Q: What does DFT-PBE give for ordered Sr₀.₅Ca₀.₅ZrO₃ (Fm-3m)?
A: The electron effective mass m* is 0.52 m0.